WO2Cl2 on CH3-precovered (4.8 nm⁻²) Si-terminated tetragonal WSi2(112) (slab cell with a surface area of 1.24 nm²) was studied in optB88-vdW//rev-vdW-DF2 (remark: a rough estimate, and no saddle), where its energy cost of forcing the molecule through the layer, with respect to the gas equals 0.22 eV.
Within r2SCAN+rVV10//rev-vdW-DF2, H2 adsorbed on the F-precovered (9.9 nm⁻²), Al/Rh-terminated RhAl(110) surface (slab cell with a surface area of 1.01 nm²) (remark: the layer has a lower arrangement that the search missed; the search may have missed a lower arrangement of the layer; may include a further rebuilding of the surface; a rough estimate, and no saddle) is found to have an energy cost of forcing the molecule through the layer, with respect to the gas of -0.12 eV.
AlCl3 adsorbed on the Br-precovered (7.7 nm⁻²), Al/Sc-terminated Al3Sc(111) surface (slab cell with a surface area of 1.16 nm²) was studied in optB88-vdW//rev-vdW-DF2 (remark: a rough estimate, and no saddle), where its energy cost of forcing the molecule through the layer, with respect to the gas equals 0.64 eV.
CoCp(CO)2 adsorbed on Co/Si-terminated CoSi(100) precovered with 5.1 I per nm² (1.56 nm² cell) was studied in r2SCAN+rVV10//rev-vdW-DF2 (remark: the slab's lower magnetic state isn't used; a rough estimate, and no saddle), where its energy cost of forcing the molecule through the layer, with respect to the gas equals 1.26 eV.
AlH(CH3)2 adsorbed on Al-terminated γ-TiAl(110) precovered with 7.3 Br per nm² (1.37 nm² cell) was studied in rev-vdW-DF2 (remark: the layer has a lower arrangement that the search missed; may include a further rebuilding of the surface; a rough estimate, and no saddle), where its energy cost of forcing the molecule through the layer, with respect to the gas equals 0.16 eV.